First-principles data

Crystal  Symmetry  Theory  Bulk modulus [GPa]
Y2MgO4  Fd-3m  DFT (r2SCAN)  125